First-principles data

compound  case  functional  minimum Ru-Ru bond length between adsorbate and surface [angstrom]  shortest adsorbate-to-substrate C–Ru bond distance [angstrom]  shortest adsorbate-to-substrate O–Ru bond distance [angstrom]  internal C-C bond length of the adsorbate [angstrom]  length of the Ru–C bond in the adsorbed state [angstrom]  length of the Ru–O bond in the adsorbed state [angstrom]
RuO(tmm) adsorbed on Ru(0001)  tmm: trimethylenemethane  rev-vdW-DF2  2.36  2.18  1.99  1.47  2.10  1.84